a 5-atom Co cluster on hydroxylated monoclinic HfO2(-111), with 2.3 terminal OH and 2.3 bridging OH per nm², lowest heaped or upright form | r²SCAN+rVV10 | d_min(Co-Co) in the cluster: 2.21 Å | shortest adsorbate–O(surface) distance: 1.97 Å | Bader net charge on the supported cluster (positive = electron-deficient): 0.44 e | cluster-projected net spin moment, Hirshfeld scheme: 9.2 μB | metal–support adhesion energy of the whole cluster, with the free cluster held in its adsorbed shape (positive if bound): 4.64 eV